First-principles data

crystal; space group; functional; result
Mn-Co-Ni compound MnCoNi6; P4/mmm; MEAM (force field); bulk modulus K 186 GPa
copper thallium selenide (Cu2TlSe2); I4/mmm; DFT (PBEsol); cell volume per atom 20 A^3/atom